{"formula": "threefold vacancy beside Mg in HfO2 at Δμ(O) = −2 eV", "xc": "VASP (HSE06 single points, Freysoldt)", "thermal trap depth (1st electron) [eV]": 1.29, "effective correlation energy U_eff [eV]": 0.719, "binding energy [eV]": 1.87}